Calculated properties

Compound, Case, Functional, Remark, "Theoretical ε̄_d(maj) − E_V of the in-gap Mn d level, majority spin [eV]", "Theoretical low-energy edge of the majority-spin manganese d level in the forbidden gap, referenced to the valence band top [eV]", "Theoretical E_top(Mn d, majority spin, in gap) − E_VBM [eV]", Filling fraction of the majority-spin Mn d state in the bandgap [%], Manganese share of the majority-spin Mn d band in the band gap [%]
F-43m phase of SiGe with Mn-for-Ge substitution at 6.25% of the Ge positions (doping level 1.5×10²¹ cm⁻³), "ordered alloy, neutral dopants in a periodic supercell, undoped r2SCAN lattice parameters, without SOC", LAK on r2SCAN geometries, not checked against measurements; its carriers are neither clearly free nor bound; the valence band edge is ill-defined, 0.090, -0.13, 0.46, 57, 33